Simulation summary

Rh5Ir4Cu [No. 123]; DFT (r2SCAN); volume-specific absorption cross-section σ_abs/V of a small sphere in H₂O (400–700 nm): 7.0 μm²/μm³; volume-specific absorption cross-section σ_abs/V of a small sphere in H₂O (700–1350 nm): 1.7 μm²/μm³